Calculated properties

Crystal & Space group & System & expt. & Functional & Remark & Result \\
\hline
chalcopyrite copper gallium telluride & #122 & hole transport & - & r2SCAN + SOC & The undoped crystal's own electrons and holes change the coefficient by 10 μV/K or more up to 10¹⁹ per cm³ at 900 K, and the second set's often at heavier doping and lower temperature too. Those values hang on the gap, and on giving electrons and holes the same relaxation time. r2SCAN usually makes a gap too narrow. HSE06 gives these bands a gap of 1.18 eV & maximum power factor divided by relaxation time at 600 K with a Seebeck coefficient magnitude of at least 100 μV/K 16 ×10¹⁰ W/(m K² s); maximum power factor divided by relaxation time at 900 K with a Seebeck coefficient magnitude of at least 100 μV/K 38 ×10¹⁰ W/(m K² s) \\
BaCuF$_{7}$Mg & #14 & - & - & r2SCAN meta-GGA & - & single-axis rms displacement u$_{rms}$ (Ba, 0 K) 0.038 angstrom; single-axis rms displacement u$_{rms}$ (Cu, 0 K) 0.038 angstrom; single-axis rms displacement u$_{rms}$ (Mg, 0 K) 0.051 angstrom; single-axis rms displacement u$_{rms}$ (F, 0 K) 0.062 angstrom \\
alpha-NaFeO2-type SrHfN2 & R-3m & electrons & - & HSE06 + SOC & - & 900 K Seebeck coefficient when doped to 1e+18 carriers per cubic centimeter -603 μV K⁻¹; 900 K Seebeck coefficient when doped to 1e+19 carriers per cubic centimeter -408 μV K⁻¹; 900 K Seebeck coefficient when doped to 1e+20 carriers per cubic centimeter -218 μV K⁻¹; 900 K Seebeck coefficient when doped to 1e+21 carriers per cubic centimeter -73 μV K⁻¹ \\
FeNb$_{2}$PtSn$_{2}$ & #122 & evaluated at temperature T = 300 K & - & r2SCAN meta-GGA & - & frequency below which phonons contribute 50% of κ$_{L}$ in 100 nm grains 72 cm⁻¹; frequency below which phonons contribute 90% of κ$_{L}$ in 100 nm grains 192 cm⁻¹ \\
alpha-Zr & P63/mmc & - & resistivity 42.1 μΩ cm (α, hcp, 293 K), resistivity 40.5 μΩ cm (hcp, 273 K) & r2SCAN meta-GGA & - & a-axis resistivity at 300 K 45 μΩ cm; ρ$_{c}$(300 K) 38 μΩ cm \\
Br$_{5}$InSn$_{2}$ & #140 & - & - & r2SCAN+rVV10 & - & calculated minimum direct band gap 2.43 eV; calculated band gap with SOC 2.29 eV \\
B$_{2}$Ba$_{2}$NiO$_{6}$ & #12 & evaluated at temperature T = 300 K & - & r2SCAN+U & - & κ$_{L}$ 2.8 W/mK; isotopically pure lattice thermal conductivity 2.8 W/mK; polycrystalline lattice thermal conductivity (100 nm grain size) 2.4 W/mK; phononic thermal diffusivity 1.2 mm²/s; C$_{V}$ 2.34 MJ/(m³ K); heat-capacity-weighted mean anharmonic linewidth relative to frequency (%) 2.8 \\
NaSr3RhO6 & R-3c & - & - & r2SCAN meta-GGA & - & vibrational free energy F$_{vib}$ at T = 50 K 53 meV atom⁻¹; vibrational free energy F$_{vib}$ at T = 100 K 51 meV atom⁻¹; vibrational free energy F$_{vib}$ at T = 200 K 40 meV atom⁻¹; vibrational free energy F$_{vib}$ at T = 298 K 20 meV atom⁻¹; vibrational free energy F$_{vib}$ at T = 600 K -78 meV atom⁻¹; vibrational free energy F$_{vib}$ at T = 1000 K -267 meV atom⁻¹ \\
Al$_{2}$BaSi$_{2}$ & #62 & - & - & HSE06 + SOC & - & intrinsic thermopower at 300 K with a scattering rate proportional to the density of states -21 μV K⁻¹; intrinsic thermopower at 600 K with a scattering rate proportional to the density of states -33 μV K⁻¹; intrinsic thermopower at 900 K with a scattering rate proportional to the density of states -40 μV K⁻¹ \\
Ca$_{2}$MgMoO$_{6}$ & #14 & evaluated at temperature T = 600 K & - & r2SCAN meta-GGA & - & phonon frequency below which 50% of the heat is carried 77 cm⁻¹; phonon frequency below which 90% of the heat is carried 273 cm⁻¹ \\
BiSb3Te6 & R-3m & - & - & r2SCAN+rVV10 & - & single-axis rms displacement u$_{rms}$ (Bi, 298 K) 0.126 angstrom; single-axis rms displacement u$_{rms}$ (Sb, 298 K) 0.131 angstrom; single-axis rms displacement u$_{rms}$ (Te, 298 K) 0.115 angstrom \\
β-PtO2 & Pnnm & at 300 K & - & r2SCAN meta-GGA & - & heat-carrier mean free path (median) 150 nm; median v$_{g}$ of heat-carrying phonons 3.4 km/s; κ-weighted median phonon relaxation time 47 ps \\